{"formula": "rock-salt sodium hydride", "xc": "r2SCAN", "unit cell dimension a [Å]": 4.782, "measured": "a = 4.897 Å (NaCl type)"}
{"formula": "Ga2SrSe2Te2", "sg": "Cccm, #66", "xc": "r2SCAN", "unit cell dimension a [Å]": 6.570, "cell length b [Å]": 11.37, "c [Å]": 11.53}
{"formula": "AlBNP", "sg": "P3m1", "case": "Si substituting for B, 1 in 9", "xc": "r2SCAN", "unit cell dimension a [Å]": 3.177, "c [Å]": 5.359, "average distance from the dopant site to its nearest neighbor [Å]": 1.778, "change in average atomic volume [%]": 2.259}
{"formula": "VZn2O4", "sg": "Imma, #74", "case": "Li(Zn) defect (4-fold site), 1 out of 8", "xc": "r2SCAN", "unit cell dimension a [Å]": 5.899, "cell length b [Å]": 5.870, "c [Å]": 8.469, "mean distance between the dopant and its 4 nearest neighbours [Å]": 1.980, "change in average atomic volume [%]": -0.803}